V₇PdCa₁₂O₃₂ (space group P1) was studied in HSE06, where its calculated Eg (direct) equals 1.81 eV.
SrNb2O4 (space group Pbcm) was studied in HSE06, where its calculated Eg (direct) equals 2.20 eV, its calculated density equals 6.05 g cm⁻³ and its energy relative to the most stable decomposition products equals -49 meV per atom.